Calculated properties

formula & symmetry & functional & remark & energy of mixing from ZrMo2O8 and ZrW2O8 in the C2/m structure [meV/atom] \\
\hline
WMoZrO$_8$ & Cm, no. 8 & HSEsol & doubtful: it includes the strain energy of another functional's geometry & 2.536 \\